* La$_2$NiZn (Amm2), -1.5% (001) biaxial strain: MS0 theoretical energy gap 0.0 eV
* MgSnSiO$_5$ (Cc): TASK (remark: doubtful) hole eff. mass (directional harmonic avg.) 3.468 mₑ